[DD-r2SCANH] inverse spinel dimagnesium titanate (No. 74): calculated E_gap = 5.50 eV
[r2SCAN+rVV10] KMn2SbSe (No. 107): crystal density = 4.48 g/cm^3, signed distance to the hull of all other phases (positive above) = -3 meV atom⁻¹, cohesive energy per atom = 3.42 eV per atom
[r2SCAN meta-GGA] matlockite-type calcium fluoride bromide: average volume per atom = 20.6 Å³/atom
[r2SCAN meta-GGA] CaGdMg6 (Fm-3m): compression modulus = 36 GPa
[HSE06 hybrid DFT] Cs2AuInI6 (No. 139): calculated E_gap = 0.65 eV
[r2SCAN meta-GGA] MnCoAl2 (P4/mmm): average volume per atom = 12.4 Å³/atom
[r2SCAN meta-GGA] Hf2Rh2BiAs (No. 115): magnetic moment = 0.00 μB per atom
[DFT (PBE)] Ti3NbH6 (No. 166): average volume per atom = 8.6 Å³/atom
[r2SCAN meta-GGA] La2MnNi3 (R-3m): heat of formation = -0.19 eV per atom
[r2SCAN meta-GGA] Li2MnOS (I4/mmm): magnetic moment = 0.00 μB per atom
[a fit to the RPA's screening (on r2SCAN's bands)] Sr2ZnO2Br2 (No. 139): inverse screening radius = 1.34 Å⁻¹
[r2SCAN+U] CsNiF4 (No. 85): average volume per atom = 15.6 Å³/atom